Compound & Symmetry & Functional & Result \\
\hline
FeF$_3$ & P6/mmm & HSE06 & calculated least direct gap 5.06 eV \\
FeGeO3 clinopyroxene & C2/c & r2SCAN+U & mean electron effective mass 0.37 electron masses \\
Pd2SnS3 & P-3m1 & r2SCAN & net magnetic moment 0.10 μB per atom \\
CaSiN$_2$ & Cmce & r2SCAN & mean Bader charge (Ca) 1.54 e; mean Bader charge (Si) 3.15 e; mean Bader charge (N) -2.35 e \\
Zr$_4$SiSb$_7$ & Pm & r2SCAN & electrons per atom (filled shells, Sb 5p) 3.4; band centre from the Fermi level (filled shells, Sb 5p) -3.22 eV \\
FeAc$_2$LiO$_6$ & Fm-3m & r2SCAN+U & mean Bader charge (Li) 0.90 e; mean Bader charge (Fe) 1.97 e; mean Bader charge (Ac) 2.30 e; mean Bader charge (O) -1.25 e \\
MoCdPoO$_6$ & P-42$_1$m & r2SCAN+rVV10 & energy above hull 18 meV/atom; cohesive energy 4.67 eV/atom; density 6.80 g/cm³; formation energy with spin-orbit coupling -1.617 eV/atom \\
YCuGa2 & Cmcm & r2SCAN & shear modulus 45.5 GPa; Young's modulus 118 GPa; Poisson ratio 0.29; density 6.64 g/cm³; hydrostatic bulk modulus 94.4 GPa; universal anisotropy index 1.1 \\
Pt$_2$CoNb & Pmmn & r2SCAN & calculated band gap 0.00 eV \\
CoCeK$_2$O$_4$ & I-4 & r2SCAN+U shifted to the HSE06 gap & refractive index at long wavelengths 1.89; electronic permittivity 3.57; refractive index at 589 nm 1.98; birefringence at long wavelengths 0.040; birefringence at 589 nm 0.040; Abbe number 9.5 \\
NiTeS$_2$ & R-3m & r2SCAN & states at Fermi level with spin-orbit coupling 0.48 per eV per atom \\
Bi$_2$FeZr$_5$ & Pbam & r2SCAN & field gradient Vzz (Fe) 7.52 ×10²¹ V/m²; field gradient's asymmetry (Fe) 0.68; field gradient Vzz (Bi) -9.99 ×10²¹ V/m²; field gradient's asymmetry (Bi) 0.92; quadrupole coupling size (Bi) 102 MHz; highest NQR line (Bi) 15.8 MHz \\
RhPtIn2 & P4/mmm & r2SCAN & field gradient Vzz (Rh) 1.82 ×10²¹ V/m²; field gradient's asymmetry (Rh) 0.00; field gradient Vzz (In) -4.71 ×10²¹ V/m²; field gradient's asymmetry (In) 0.48; quadrupole coupling size (In) 87.9 MHz; highest NQR line (In) 14.4 MHz \\
BaNaPS$_4$ & P2$_1$/m & r2SCAN+rVV10 & gap slope with pressure -102 meV/GPa; calculated gap slope with log volume 1.79 eV; calculated least direct gap slope with log volume 1.92 eV; hydrostatic bulk modulus 17.6 GPa \\
Sn$_3$AuCa$_3$Ge$_2$ & P-62m & r2SCAN & width of hyperbolic range 0.00 eV; mean interband ε2 from 800 to 2500 nm 36 \\
Mn5SnO12 & C2/m & r2SCAN+U+rVV10 & other spins edge below the valence band top 0.19 eV; other spins edge above the conduction band bottom 0.88 eV \\
Li3YBr6 & C2/c & r2SCAN+rVV10 & electron density of states mass 2.8 m_e; effective density of conduction states at 300 K 1.2e+20 per cm³; distance to the next conduction band 0.06 eV; hole mass 2.0 m_e; hole density of states mass 3.1 m_e; effective density of valence states at 300 K 1.4e+20 per cm³ \\
rhombohedral CoZrF6 & R-3 & r2SCAN+U & mean electron effective mass 33.00 electron masses \\
SrY2RhO6 & P21/c & r2SCAN & nearest neighbours (Rh–O) 1.95 Å; nearest neighbours (Y–O) 2.23 Å; nearest neighbours (Sr–O) 2.32 Å \\
Ti2GaC & R3m & r2SCAN & mean Bader basin volume (Ti) 9.9 Å³; mean Bader basin volume (Ga) 21.8 Å³; mean Bader basin volume (C) 12.9 Å³ \\
schuetteite (Hg$_3$O$_6$S) & P3$_1$ & r2SCAN shifted to the HSE06 gap & refractive index at 589 nm (across c) 2.11; refractive index at 589 nm (along c) 1.93 \\
Sc2Ir5B4 & Fmmm & r2SCAN & plasma frequency 3.38 eV; rms Fermi velocity 4.34 ×10⁵ m/s; resistivity times mean free path 20.0 ×10⁻¹⁶ Ω m²; lowest plasma frequency 2.94 eV; highest plasma frequency 3.91 eV; resistivity times mean free path along best axis 14.8 ×10⁻¹⁶ Ω m² \\
Rh$_2$RbCs$_3$O$_6$ & C2/m & HSE06 & calculated least direct gap 2.04 eV \\
CaCu2GaGe & Imm2 & r2SCAN & interband ε2 (0.5 eV) 17; interband ε2 (0.75 eV) 26; interband ε2 (1 eV) 16; interband ε2 (1.25 eV) 14; interband ε2 (1.5 eV) 15; interband ε2 (2 eV) 14 \\